DFT results

| Compound | Symmetry | System | Theory | Remark | Result | experimental value |
|---|---|---|---|---|---|---|
| (10-10) Nb2Mn3Al surface | P6_3/mmc | 8.3 Å slab | DFT-PBEsol | - | calculated band gap Eg 0.00 eV | - |
| ScNiZn4 | Pmma | W substituting for Sc, 1 out of 4 | r2SCAN+SOC | - | average DOS within approximately ±0.4 eV of the Fermi level 0.415 states/eV per atom | - |
| HfZrCN | P3m1 | neutral N vacancy (next to 6 Zr), 32-atom cell | hybrid DFT (HSE06) | - | average DOS within approximately ±0.4 eV of the Fermi level 0.227 states/eV per atom | - |
| alpha-FeMoO4 | C2/m | Co substituting for Fe (site 1 of 2), 1 out of 4 | DFT-PBEsol | - | average DOS within approximately ±0.4 eV of the Fermi level 0.367 states/eV per atom; spin polarisation of the electronic states near the Fermi level -97.58 %; net spin magnetic moment per cell 15 μB; maximum site-projected spin moment 3.458 μB | - |
| Mg6SSe5 | P31m | - | DFT-PBEsol | - | orientationally averaged effective hole mass (harmonic average) 0.571 m₀; isotropic shear modulus μ (Hill approximation) 15.00 GPa; Young's modulus (Voigt–Reuss–Hill average) 40.89 GPa; c11 71.69 GPa; c12 42.60 GPa; c13 37.07 GPa | - |
| Ag2MoBr6 | - | neutral Mo-on-Ag antisite in a sheet, 36-atom cell | DFT (r2SCAN) | - | average DOS within approximately ±0.4 eV of the Fermi level 0.466 states/eV per atom; spin polarisation of the electronic states near the Fermi level 70.78 %; net spin magnetic moment per cell 13 μB; maximum site-projected spin moment 2.427 μB | - |
| Pd5Cu4 | I4/mmm | - | DFT (r2SCAN) | - | formation energy from the elements -0.09 eV/atom | - |
| SrLa3LiMg | I4/mmm | - | mBEEF | doubtful: it includes the strain energy of another functional's geometry | formation energy from the elements 0.06 eV/atom | - |
| Y4CSn2 | I4/mmm | - | DFT-PBEsol | - | isotropic shear modulus μ (Hill approximation) 44.05 GPa; Young's modulus (Voigt–Reuss–Hill average) 110.0 GPa; c11 166.2 GPa; c12 22.56 GPa; c13 31.48 GPa; c33 152.9 GPa | - |
| PNF2 | Cmc21 | Sb substituting for P, 1 in 8 | HSE06+D3 | - | calculated largest energy gap near the Fermi level 4.834 eV; calculated ε(lowest unoccupied) − ε(highest occupied) 4.834 eV | - |
| NiNb2S4Se2 | C2/m | 2D sheet, number of layers: 2 | HSE06+D3(BJ) | - | calculated band gap Eg 0.00 eV | - |
| (10-10) Ca4Zn3Sn surface | R-3m | 4.5 Å slab | DFT (r2SCAN) | - | average DOS within approximately ±0.2 eV of the Fermi level 0.735 states/eV per atom | - |
| (010) beta-NaGaO2 surface | - | 3.6 Å slab | DFT (r2SCAN) | - | ionization potential (IP) 5.59 eV | - |
| ZrMo2N3 | P63/mcm | neutral N vacancy, 36-atom cell, from the pure elements | DFT-PBEsol | - | defect formation energy 2.89 eV | - |
| 2H-CuAlO2 | P63/mmc | Pd substituting for Al, 1 in 8 | M06-2X | doubtful: the run may have ended in a false, metastable or unconverged electronic or spin state | calculated largest energy gap near the Fermi level 1.572 eV; calculated ε(lowest unoccupied) − ε(highest occupied) 0.000 eV; net spin magnetic moment per cell 0.500 μB; maximum site-projected spin moment 0.439 μB | - |
| NbN | Pm-3m | - | DFT (r2SCAN) | - | a 4.243 Å; theoretical density 6.972 g/cm3; average nearest-neighbor distance 2.122 Å; N–neighbour distance averaged over the 4 closest atoms 2.122 Å | NbN (B1 (NaCl), Fm-3m): density = 8.43 g/cm³ |